DFT results

crystal	system	functional	remark	result
amorphous InGaZnO4 generated with a cooling rate of 3 K/ps	Zn atom (bonded to 4 O; 3.77 Å from the defect) at interstitial H (charge -1; as H on metal; nearest metals Ga at 1.6 Å, In at 2.1 Å, Zn at 2.6 Å, Zn at 3.2 Å and Zn at 3.3 Å)	r²SCAN	such values missed their lab check; a learned potential made the glass; usually not the lowest form at this charge; includes a lasting rearrangement of the glass	⁶⁷Zn NMR quadrupolar coupling parameter C_Q 31.2 MHz; electric field gradient asymmetry parameter 0.33
amorphous In-Ga-Zn oxide (In:Ga:Zn = 2:1:1)	Zn atom (neighbours O at 1.92 and 1.93 Å; H at 1.64 and 1.65 Å; nearest metal In at 2.85 Å; 1.54 Å from the defect) at an O vacancy holding two H (charge 0; as two H on metals; the missing O was bonded to 1 In, 1 Ga and 1 Zn; nearest metals Zn at 1.5 Å, Ga at 2.0 Å, In at 2.2 Å, Ga at 2.8 Å and Zn at 3.7 Å)	r²SCAN	such values missed their lab check; a learned potential made the glass; the sign means little, as η is near 1	⁶⁷Zn NMR quadrupolar coupling parameter C_Q 20.3 MHz; electric field gradient asymmetry parameter 0.99
a-InGaZnO (In:Ga:Zn = 2:1:3)	Zn atom (bonded to 4 O; to 5 O without the defect; 2.39 Å from the defect) at an O vacancy (charge 0; the missing O was bonded to 1 In and 2 Zn; nearest metals In at 1.2 Å, Zn at 2.3 Å, Zn at 2.4 Å, In at 3.0 Å and Zn at 3.1 Å)	LAK on r²SCAN geometries	such values missed their lab check; a learned potential made the glass; includes a lasting rearrangement of the glass	⁶⁷Zn NMR quadrupolar coupling parameter C_Q 50.4 MHz
amorphous gallium zinc oxide with an atomic Ga:Zn ratio of 1:1	Zn atom (bonded to 4 O; to 5 O without the defect; 3.27 Å from the defect) at interstitial H (charge +1; as a hydroxyl; nearest metals Ga at 2.4 Å, Ga at 2.6 Å, Zn at 2.6 Å, Zn at 2.6 Å and Zn at 2.6 Å)	r²SCAN	such values missed their lab check; a learned potential made the glass; includes a lasting rearrangement of the glass	⁶⁷Zn NMR quadrupolar coupling parameter C_Q -21.7 MHz; electric field gradient asymmetry parameter 0.66
amorphous In-Zn oxide (In:Zn = 1:3)	Zn atom (bonded to 4 O; 3.90 Å from the defect) (the lower in coupling of 2 such) at an O vacancy holding one H (charge -1; as H on metal; the missing O was bonded to 1 In and 3 Zn; nearest metals Zn at 1.5 Å, Zn at 2.0 Å, Zn at 2.1 Å, In at 2.1 Å and In at 3.5 Å)	LAK on r²SCAN geometries	such values missed their lab check; a learned potential made the glass; it may ionize in a larger cell; metals trap two of the electrons, and in HSE06 such forms are almost never as stable as charge +1; the sign means little, as η is near 1	⁶⁷Zn NMR quadrupolar coupling parameter C_Q -19.3 MHz
a-InGaZnO (In:Ga:Zn = 1:3:2)	Zn atom (bonded to 4 O; 3.66 Å from the defect) at an O vacancy (charge 0; the missing O was bonded to 2 In, 1 Ga and 1 Zn; nearest metals In at 1.8 Å, In at 1.9 Å, Ga at 2.2 Å, Zn at 2.5 Å and Ga at 3.6 Å)	r²SCAN	such values missed their lab check; a learned potential made the glass	⁶⁷Zn NMR quadrupolar coupling parameter C_Q 22.5 MHz; electric field gradient asymmetry parameter 0.71
amorphous In-Ga-Zn oxide (In:Ga:Zn = 2:1:2)	Zn atom (with a share of the trapped electrons; neighbours O at 2.01 and 2.02 Å; nearest metal In at 2.87 Å; 1.52 Å from the defect) at an O vacancy (charge 0; the missing O was bonded to 2 In, 1 Ga and 1 Zn; nearest metals Zn at 1.5 Å, In at 1.9 Å, Ga at 2.5 Å, In at 2.6 Å and Zn at 3.1 Å)	r²SCAN	such values missed their lab check; a learned potential made the glass	⁶⁷Zn NMR quadrupolar coupling parameter C_Q 36.5 MHz; electric field gradient asymmetry parameter 0.25
amorphous Ga-Zn oxide (Ga:Zn = 1:5)	Zn atom (bonded to 4 O at 1.91 to 2.07 Å), defect-free, quenched sample 2	r²SCAN with semicore states	such values missed their lab check; a learned potential made the glass	⁶⁷Zn NMR quadrupolar coupling parameter C_Q -21.7 MHz